First-principles data

[HSE06] CuInSn (#216), (110) face, 4.5 Å slab (remark: doubtful): mean density of states in a window of roughly ±0.2 eV centred on EF = 0.236 states/eV per atom
[rev-vdW-DF2] Ge2Te3 (R-3m), sheet, 2 layers: mean density of states in a window of roughly ±0.2 eV centred on EF = 0.661 states/eV per atom
[MVS] Mg4PtSi2 (R-3m), (11-20) surface, 6.6 Å film: mean density of states in a window of roughly ±0.2 eV centred on EF = 0.363 states/eV per atom
[vdW-DF-cx] RuPt8 (I4/mmm), (110) surface, 17.6 Å film: mean density of states in a window of roughly ±0.2 eV centred on EF = 1.827 states/eV per atom
[r2SCAN+SOC] CuHfP2 (#129): mean density of states in a window of roughly ±0.2 eV centred on EF = 0.285 states/eV per atom
[r2SCAN] Zr3RhCo2Ga3, (10-10) film, about 12 Å thick (on the ordered crystal's own axes), with Ni for the outermost Co: mean density of states in a window of roughly ±0.2 eV centred on EF = 0.702 states/eV per atom
[PBEsol] Fe3Al (#139): mean density of states in a window of roughly ±0.2 eV centred on EF = 0.907 states/eV per atom, degree of spin polarisation around EF = -37.72 %, maximum atom-resolved spin moment = 2.357 μB; vs measured: Fe3Al (Fm-3m): ordered moment = 1.46 μB (for Fe, Fe II site, average)
[HSE06] BaPd4Ge4 (#87), (001) face, 9.5 Å slab: mean density of states in a window of roughly ±0.2 eV centred on EF = 0.406 states/eV per atom
[PBEsol] Mg2Ir3Zn6, (100) thin film, film thickness ~9 Å, plane indexed on the ordered lattice, Cd replacing the outermost Mg atoms: mean density of states in a window of roughly ±0.2 eV centred on EF = 0.458 states/eV per atom
[HSE12s] TiAgIn, (11-20) thin film, about 9 Å thick, with magnesium in place of the outermost silver: mean density of states in a window of roughly ±0.2 eV centred on EF = 0.252 states/eV per atom, degree of spin polarisation around EF = -29.33 %, maximum atom-resolved spin moment = 1.574 μB
[SCAN+rVV10] Ca3IrIn3Ge2 (#189), (10-10) face, 19.0 Å slab: mean density of states in a window of roughly ±0.2 eV centred on EF = 0.579 states/eV per atom
[r2SCAN] ZrMoSi (#62), (100) face, 10.4 Å slab: mean density of states in a window of roughly ±0.2 eV centred on EF = 0.643 states/eV per atom